With r2SCAN, we obtain for a neutral Sn vacancy (site 3 of 3) in La2Pd3InSn4 (P-4m2) (30-atom cell) an average outward displacement of the defect's nearest neighbors of -0.333 Å and a maximum host-atom displacement of 0.872 Å. With r2SCAN, we obtain for a neutral missing zinc atom (v$_\text{Zn}$) (site 8 of 8) in Zn$_{8}$STe$_{7}$ (R3m) (48-atom cell) an average outward displacement of the defect's nearest neighbors of -0.167 Å and a maximum host-atom displacement of 0.170 Å. With r2SCAN, we obtain for neutral antisite indium on the tellurium sublattice (In$_\text{Te}$) (next to 2 In, 1 La and 3 Sr) in Sr$_{2}$LaInTe$_{4}$ (P2/m) (32-atom cell) an average outward displacement of the defect's nearest neighbors of -0.066 Å and a maximum host-atom displacement of 0.220 Å. With r2SCAN, we obtain for a neutral In vacancy in PdAu2In (I-4m2) (32-atom cell) an average outward displacement of the defect's nearest neighbors of -0.050 Å and a maximum host-atom displacement of 0.118 Å. Calculations on neutral antisite gallium on the copper sublattice (Ga$_\text{Cu}$) in Sc$_{2}$CuGa$_{2}$ (P4/mbm) (30-atom cell) with r2SCAN yield an average outward displacement of the defect's nearest neighbors of 0.103 Å and a maximum host-atom displacement of 0.105 Å. With r2SCAN, we obtain for neutral antisite antimony on the indium sublattice (Sb$_\text{In}$) in InAu$_{2}$Sb (P$\bar{6}$m2) (32-atom cell) an average outward displacement of the defect's nearest neighbors of 0.021 Å and a maximum host-atom displacement of 0.032 Å. With r2SCAN, we obtain for a neutral As vacancy (next to 3 Al and 1 Ga) in In2GaAlAs4 (R3m) (32-atom cell) an average outward displacement of the defect's nearest neighbors of -0.090 Å and a maximum host-atom displacement of 0.676 Å. With PBEsol, we obtain for a neutral missing gallium atom (v$_\text{Ga}$) (next to 6 Ga, 1 In and 3 Zn) in Zn$_{6}$InGa$_{8}$ (R$\bar{3}$) (30-atom cell) an average outward displacement of the defect's nearest neighbors of -0.094 Å and a maximum host-atom displacement of 0.263 Å. With r2SCAN, we obtain for a neutral missing palladium atom (v$_\text{Pd}$) (site 1 of 2) in Nb$_{12}$Pd$_{3}$In (Pmmm) (32-atom cell) an average outward displacement of the defect's nearest neighbors of -0.076 Å and a maximum host-atom displacement of 0.125 Å. With PBEsol, we obtain for neutral antisite selenium on the silver sublattice (Se$_\text{Ag}$) in AgSeF$_{5}$ (Cc) (28-atom cell) an average outward displacement of the defect's nearest neighbors of 0.203 Å and a maximum host-atom displacement of 0.379 Å. With PBEsol, we obtain for a neutral Ga vacancy (site 1 of 4) in Y2AgGa9 (P4/mmm) (24-atom cell) an average outward displacement of the defect's nearest neighbors of -0.083 Å and a maximum host-atom displacement of 0.402 Å. With r2SCAN, we obtain for a neutral Ti-on-Ga antisite in Ti2GaC (R-3m) (28-atom cell) an average outward displacement of the defect's nearest neighbors of -0.051 Å and a maximum host-atom displacement of 0.135 Å. With PBEsol, we obtain for a neutral missing iodine atom (v$_\text{I}$) (3-fold site) in alpha-Cs$_{2}$CdI$_{4}$ (P2$_{1}$/m) (28-atom cell) an average outward displacement of the defect's nearest neighbors of -0.386 Å and a maximum host-atom displacement of 0.456 Å. With r2SCAN, we obtain for a neutral missing phosphorus atom (v$_\text{P}$) (site 2 of 2) in Al$_{7}$P$_{2}$As$_{3}$Sb$_{2}$ (R3m) (56-atom cell) an average outward displacement of the defect's nearest neighbors of -0.323 Å and a maximum host-atom displacement of 1.132 Å. With r2SCAN, we obtain for a neutral Ni vacancy (site 2 of 3) in Fe2CoNi5 (Pbam) (32-atom cell) an average outward displacement of the defect's nearest neighbors of -0.022 Å and a maximum host-atom displacement of 0.068 Å. With r2SCAN, we obtain for a neutral Pd vacancy (4-fold site) in Pd5S2 (P-1) (28-atom cell) an average outward displacement of the defect's nearest neighbors of 0.015 Å and a maximum host-atom displacement of 0.222 Å. Calculations on neutral antisite iron on the niobium sublattice (Fe$_\text{Nb}$) in Nb$_{2}$FeB$_{2}$ (P4/mbm) (30-atom cell) with r2SCAN yield an average outward displacement of the defect's nearest neighbors of -0.037 Å and a maximum host-atom displacement of 0.060 Å. With r2SCAN, we obtain for a neutral N vacancy (next to 3 Mg, 1 Ti and 2 Zr) in Mg2ZrTiN4 (P2/m) (48-atom cell) an average outward displacement of the defect's nearest neighbors of 0.071 Å and a maximum host-atom displacement of 0.168 Å. Calculations on a neutral Au vacancy in HfAu2 (I4/mmm) (27-atom cell) with r2SCAN yield an average outward displacement of the defect's nearest neighbors of -0.049 Å and a maximum host-atom displacement of 0.162 Å. Calculations on a neutral Ga vacancy (next to 10 Al and 2 Ga) in Ga5Al7 (C2/m) (36-atom cell) with r2SCAN yield an average outward displacement of the defect's nearest neighbors of -0.048 Å and a maximum host-atom displacement of 0.171 Å. With PBEsol, we obtain for neutral antisite aluminum on the chromium sublattice (Al$_\text{Cr}$) in Ti$_{2}$CrCoPt$_{2}$Al$_{2}$ (P$\bar{4}$m2) (32-atom cell) an average outward displacement of the defect's nearest neighbors of 0.082 Å and a maximum host-atom displacement of 0.085 Å. Calculations on neutral antisite hafnium on the ruthenium sublattice (Hf$_\text{Ru}$) in HfRu$_{2}$FeC (P4/mmm) (30-atom cell) with PBEsol yield an average outward displacement of the defect's nearest neighbors of 0.052 Å and a maximum host-atom displacement of 0.139 Å. With r2SCAN, we obtain for a neutral missing zirconium atom (v$_\text{Zr}$) (site 3 of 3) in HfZr$_{3}$NbN$_{5}$ (R3m) (30-atom cell) an average outward displacement of the defect's nearest neighbors of 0.085 Å and a maximum host-atom displacement of 0.206 Å. Calculations on neutral antisite arsenic on the gallium sublattice (As$_\text{Ga}$) (site 2 of 4) in Ga$_{4}$AlAsSb$_{4}$ (Imm2) (50-atom cell) with HSE06 yield an average outward displacement of the defect's nearest neighbors of 0.115 Å and a maximum host-atom displacement of 0.129 Å.